compound & case & functional & remark & result \\
\hline
SiH2Cl2* → SiHCl2* + H* on Si-terminated CoSi2(111) with 4.0 Cp nm⁻² preadsorbed & lateral cell area: 1.49 nm² & RPBE//rev-vdW-DF2 & the layer has a lower arrangement that the search missed; the layer rearranges into a higher form than its reference, and a lower one may exist & energy of the transition state relative to the gas-phase reactant 1.99 eV \\
amorphous oxide of Ga and Zn in the atomic ratio 2:1 & O atom (bonded to 3 Ga; 2.48 Å from the defect) at interstitial H (charge -1; as H on metal; nearest metals Ga at 1.6 Å, Zn at 2.1 Å, Ga at 2.3 Å, Ga at 2.9 Å and Ga at 3.1 Å) & DFT (r2SCAN) & such values missed their lab check; a learned potential made the glass; usually not the lowest form at this charge; includes a lasting rearrangement of the glass & quadrupole coupling C_Q of ¹⁷O -4.47 MHz; field-gradient asymmetry η 0.80 \\